Calculated properties

HgGaPaBr6 (space group P-31c, #163) by r2SCAN+rVV10 => Pa 5f orbital occupancy per atom 1.6, centroid of the occupied Pa 5f PDOS (E_VBM = 0) -2.32 eV, Br 4p orbital occupancy per atom 5.2, centroid of the occupied Br 4p PDOS (E_VBM = 0) -2.98 eV
La3Ni4Cu2 (space group C2/m) by r2SCAN => Cu 3d orbital occupancy per atom 9.7, centre of gravity of the occupied Cu 3d states with respect to the Fermi energy -3.13 eV
La6FeGe2 (space group P-62m, #189) by r2SCAN => La 5d orbital occupancy per atom 2.3, centre of gravity of the occupied La 5d states with respect to the Fermi energy -1.55 eV, La 4f orbital occupancy per atom 0.2, centre of gravity of the occupied La 4f states with respect to the Fermi energy -1.14 eV, Fe 3d orbital occupancy per atom 6.6, centre of gravity of the occupied Fe 3d states with respect to the Fermi energy -2.59 eV
RuOCl2 (space group Immm, #71) by r2SCAN+rVV10 => Ru 4d orbital occupancy per atom 6.2, centroid of the occupied Ru 4d PDOS (E_VBM = 0) -3.27 eV, O 2p orbital occupancy per atom 4.7, centroid of the occupied O 2p PDOS (E_VBM = 0) -4.53 eV, Cl 3p orbital occupancy per atom 5.3, centroid of the occupied Cl 3p PDOS (E_VBM = 0) -3.58 eV